DFT results

According to DFT (r2SCAN), monoclinic Cu2CdSiSe2Te2 (C2, No. 5) has a mean distance between the cadmium site and the 4 closest atoms of 2.755 angstrom.
According to DFT (r2SCAN), monoclinic Cd2La2CuAgP4 (Cm, No. 8) has a mean distance between the cadmium site and the 4 closest atoms of 2.632 angstrom.
At the DFT (r2SCAN) level, monoclinic BeCd3Te3S (Cm, No. 8) shows a mean distance between the cadmium site and the 4 closest atoms of 2.767 angstrom.
According to DFT (PBEsol), Au2CdSnSeTe3 (Cm) has a mean distance between the cadmium site and the 4 closest atoms of 2.794 angstrom.
According to DFT (r2SCAN), monoclinic Cd2Zn2STe3 (Pm, No. 6) has a mean distance between the cadmium site and the 4 closest atoms of 2.748 angstrom.
At the DFT (r2SCAN) level, monoclinic CdZn5SSe5 (Pm, No. 6) shows a mean distance between the cadmium site and the 4 closest atoms of 2.592 angstrom.
At the DFT (r2SCAN) level, NaLiCd2I6 (Cm) shows a mean distance between the cadmium site and the 4 closest atoms of 2.820 angstrom.
At the DFT (r2SCAN) level, monoclinic CdAu2GeS2Se2 (C2, No. 5) shows a mean distance between the cadmium site and the 4 closest atoms of 2.636 angstrom.